According to DFT (r2SCAN), Rb2SiH6 in Fm-3m, no. 225 ((111) plane strained biaxially by -3%, remaining dimensions unchanged) has an electron effective mass of 0.44 electron masses.
According to r²SCAN+D3(BJ), C10H10O2S2 in C2/c, no. 15 has an electron effective mass of 2.45 electron masses.
According to WC, Ca2GeSe4 in P21/m, no. 11 (remark: doubtful) has an electron effective mass of 0.68 electron masses.
At the DFT-PBEsol level, Cd5MgS3Te3 in Cm, no. 8 shows an electron effective mass of 0.10 electron masses.
According to DFT-PBEsol, Al2Se3 in Pna21 (remark: doubtful) has an electron effective mass of 0.13 electron masses.
According to DFT (LDA), CH3Cl3Sn in Pnma (at 6 GPa) has an electron effective mass of 0.63 electron masses.
At the DFT (LDA) level, AgBC4N4 in P-43m (-0.8% uniaxial strain along [001]) shows an electron effective mass of 2.89 electron masses.
At the rVV10 level, ScSiSe3 in P-31m, no. 162 (remark: doubtful) shows an electron effective mass of 0.94 electron masses.
According to GLLB-SC, PbIn2SnO6 in R-3 (at 6 GPa) has an electron effective mass of 0.34 electron masses.
According to rev-vdW-DF2, AsCl5 in C2/m, no. 12 (under an applied pressure of 0.5 GPa) has an electron effective mass of 0.44 electron masses.
According to vdW-DF2, LaFAt2 in R3m, no. 160 (remark: doubtful) has an electron effective mass of 5.40 electron masses.
According to DFT (r2SCAN), Be4FeSi in F-43m, no. 216 (remark: doubtful) has an electron effective mass of 0.86 electron masses.